First-principles data

## AbA CaC AbA configuration of a WS₂/MoS₂/WS₂ heterostack (bottom → top), stacking notation starts at the bottom, capitals mark anions, common in-plane lattice imposed on the layers
r2SCAN+rVV10 results
remark: not checked against measurements
share of the conduction band minimum on layer 2 from the bottom: 100 %
share of the conduction band minimum on layer 3 from the bottom: 0.00 %